First-principles data

Compound  Symmetry  Functional  Remark  Maximum zone-center phonon frequency (no LO-TO splitting) [1/cm]
HfFeCoGa  F$\bar{4}$3m  PET-OMat-S (machine-learned potential)  without LO-TO splitting  237